r²SCAN gives C on Al's site in InAl3P4 in P-43m (an ordered alloy) a number of unpaired electrons in the +1 charge state of 0.0, a number of unpaired electrons in the 0 charge state of 1, a number of unpaired electrons in the -1 charge state of 0.0 and a local magnetic moment on the C atom in charge state 0, within its PAW sphere of 0.33 Bohr magnetons. r²SCAN ΔSCF on r²SCAN+rVV10 geometries predicts that an O atom (bonded to C and Hf; one of 4 alike) of intact adsorbed Hf(OEt)4 on β-Si3N4(0001) with 6.0 NH2 and 6.0 NH per nm² (coverage 0.67 per nm²) (remark: not checked against measurements) has a core-level O 1s binding-energy shift (relative to O bonded to C and Hf in gaseous Hf(OEt)4, a mean over 4 such atoms) of -1.45 eV, an initial-state part of the O 1s shift (relative to O bonded to C and Hf in gaseous Hf(OEt)4, a mean over 4 such atoms) of -0.60 eV and a final-state (screening) part of the O 1s shift (relative to O bonded to C and Hf in gaseous Hf(OEt)4, a mean over 4 such atoms) of -0.85 eV. rev-vdW-DF2 predicts that As in place of one Ru atom in the top plane of the Ru(10-11) surface (remark: this method missed its lab check on pure metals) has an E_subst for As replacing Ru, with μ(As) = E(AsH3, gas) − (3/2)E(H2, gas) and μ(Ru) = E(solid Ru) per atom of -2.60 eV and a segregation energy ΔE_seg referenced to a like site 4.4 Å beneath the surface (negative values favour this site) of -2.60 eV. r²SCAN+rVV10 predicts that HCOOH-adsorbed slab of hydroxylated β-Ga2O3(010) with 5.8 terminal OH and 5.8 bridging OH per nm² (coverage 0.73 per nm², intact) (remark: not checked against measurements; partly dissociated, with a bond stretched by over 18%; at best metastable, as a reacted form is lower in r2SCAN+rVV10) has an adsorption energy, negative when adsorption is favourable of -1.30 eV. r²SCAN+rVV10 predicts that a C atom (bonded to 3 H and Si; one of 3 alike) of intact adsorbed trimethyl(pyrrolidino)silane on hydroxylated anatase TiO2 (001) facet with 4.7 singly coordinated OH groups per nm² (coverage 0.78 per nm²) (remark: the real surface's full reconstruction is left out; at best metastable, as a reacted form is lower) has a C–H bond length of 1.09 angstrom, a C–Si bond length of 1.86 angstrom and a z − z(top heavy atom of the adsorbate-free surface) of 1.6 angstrom. r²SCAN predicts that an O atom (bonded to 2 In and 1 Ga; 3.60 Å from the defect) at an O vacancy (charge +2; the missing O was bonded to 3 Ga; nearest metals Ga at 2.2 Å, Ga at 2.5 Å, Ga at 2.6 Å, Ga at 2.8 Å and Ga at 3.1 Å) in amorphous In-Ga oxide (In:Ga = 2:1) (remark: not checked against measurements; a learned potential made the glass; the structure isn't a minimum in HSE06; without the cell's charged background, about 0.2 eV higher per unit of positive charge; with the core hole its sign may differ) has an initial-state O 1s binding energy relative to the average for oxygen in the defect-free film of -0.38 eV and a defect-induced initial-state shift in the O 1s binding energy of the same atom of -0.67 eV. PBE0-D3(BJ)//ωB97X-D3(BJ) gives the gas-phase protolysis TiHF3 + H2 → TiH2F2 + HF (remark: the same calculation in ωB97M-V missed its lab check on transition metals' reaction enthalpies) a ΔH_rxn at 298 K of 203.4 kJ/mol. LAK ΔSCF on r²SCAN geometries predicts that a Zn atom (neighbours O at 2.01, 2.03, 2.05, 2.08, 2.39 and 2.40 Å; nearest metal In at 3.11 Å; 3.78 Å from the defect) at an O vacancy (charge +2; the missing O was bonded to 2 In and 2 Zn; nearest metals Zn at 1.8 Å, Zn at 2.0 Å, In at 2.4 Å, In at 2.4 Å and Ga at 3.1 Å) in amorphous oxide with a metal composition of In:Ga:Zn = 5:1:3 (remark: not checked against measurements; a learned potential made the glass; includes a lasting rearrangement of the glass; without the cell's charged background, about 0.2 eV higher per unit of positive charge) has a Zn 2p core-level binding energy shift relative to the Zn average in the defect-free film of -0.03 eV. BEEF-vdW on rev-vdW-DF2 geometries gives an ordered monolayer of the amine C12H27N (R-NH2 → RNH2*, R = dodecyl) on clean (100) facet of TiC (4.29 molecules per nm², 2 per cell) (remark: this kind of calculation missed its lab check; such changes were mostly too negative) a ΔWF upon coating of -2.24 eV. LAK on r²SCAN geometries predicts that an In atom (bonded to 5 O; 3.91 Å from the defect) at an O vacancy holding one H (charge +1; as H on metal; the missing O was bonded to 3 Ga; nearest metals Ga at 1.8 Å, Ga at 2.0 Å, Ga at 2.5 Å, Ga at 3.4 Å and In at 3.6 Å) in amorphous oxide with a metal composition of In:Ga:Zn = 1:4:1 (remark: such values missed their lab check, which had only other elements; a learned potential made the glass) has a nuclear quadrupole interaction constant C_Q(¹¹⁵In) of 129 MHz. transition-state theory on r²SCAN+rVV10 predicts that a single Pt adatom on Cu(100) under 3% of biaxial tension (remark: not checked against measurements; the prefactor is assumed, and may be tenfold off) has an exchange rate per path with a surface atom at 25 °C of 6300 s⁻¹, an exchange rate per path with a surface atom at 100 °C of 340000 s⁻¹, an exchange rate per path with a surface atom at 250 °C of 3.2e+07 s⁻¹ and an exchange rate per path with a surface atom at 400 °C of 4e+08 s⁻¹. one-shot HSE06 on r²SCAN+rVV10 orbitals and geometries gives a polar o-phase (Pca21) Hf0.5Zr0.5O2 (001) film with 6 layers of metal ions and vacuum on both sides (polar axis c, Hf and Zr in alternate planes, with 1 HF taken up on each face per 26 Å² cell, faces named by its polarization as cut) (remark: not checked against measurements; the film left that phase as it relaxed, and what it became depends on the search; sensitive to the arrangement of H; the k-mesh can miss a band edge) a P+ surface electron affinity of 2.49 eV and a P− surface electron affinity of 2.86 eV.